[HISS] oxygen vacancy with incorporated chlorine near the interface of amorphous SiO2 on amorphous InGaZnO4, model 2, 2.3 Å into the amorphous InGaZnO4 from interface 1 (remark: one site in one model; the defect moves or rebonds away from this site; an unsure charge correction; a lower structure may be missing; not checked against measurements): binding energy (positive if bound) relative to a free Cl atom (Fermi level at the VBM of amorphous InGaZnO4) = -1.56 eV, binding energy (positive if bound) relative to a free Cl atom (Fermi level at mid-gap of amorphous InGaZnO4) = 0.22 eV, binding energy (positive if bound) relative to a free Cl atom (Fermi level at the CBM of amorphous InGaZnO4) = 2.00 eV